Simulation summary

Crystal; Space group; Functional; Remark; Result
α-Co2Si (210) surface; -; r2SCAN; -; surface formation energy 2.13 J/m^2
monoclinic Hf3TiN2; Pm, #6; RPBE; −3.21 eV on another face; N adsorption energy (RPBE) -2.01 eV
tetragonal BaRh2B2 (001) surface; I4/mmm, #139; r2SCAN; -; "energy of hydrogen adsorption with the regularized-restored SCAN (r²SCAN) functional -0.90 eV; energy of sulfur adsorption with the regularized-restored SCAN (r²SCAN) functional -2.20 eV; difference in adsorption energies (H minus S) at the r²SCAN level 1.30 eV"
tetragonal MgMnTe2; P-4m2, #115; r2SCAN+rVV10; -; "density ρ 4.32 g cm⁻³; E_hull (compound itself excluded from the hull) 19 meV per atom; cohesive energy per atom 3.35 eV atom⁻¹"